Simulation summary

Calculations on Li5NaO6 in R32, no. 155 with PBEsol (remark: doubtful: the cell and its end members may not have kept one structure) yield an enthalpy of mixing ΔH_mix from the P-6m2 end members LiO and NaO of 56.09 meV per atom.
Calculations on LiNaO2 in P-6m2, no. 187 with RPA@r2SCAN (remark: doubtful: it includes the strain energy of another functional's geometry) yield an enthalpy of mixing ΔH_mix from the P-6m2 end members LiO and NaO of 175.2 meV per atom.